Calculated properties

Q: What does DFT (r2SCAN) give for In2Te3 (#9)?
A: The theoretical Eg is 0.98 eV.
In experiments on In2Te3 (F-43m), the band gap is 1.0 eV (298 K).

Task: estimate the PBEsol result for Si: silicon with 2 C and 1 O added, and 1 Si removed, structure 22f182.
Answer: energy relative to the initial configuration -0.16 eV

Q: What does r²SCAN+rVV10 give for a (211) slab of Pt3CaB (#221)?
A: The surface formation energy is 1.27 J/m2.

Task: estimate the LDA result for Sb in Cu at 350 °C and +0.6 GPa (remark: positive pressure is hydrostatic tension).
Answer: binding energy of the solute–vacancy pair 0.592 eV, solute relaxation volume Ω_rel 11.0 Å^3, attempt frequency 3.57 THz and log10 solute diff. coeff. (cm2/s) -15.25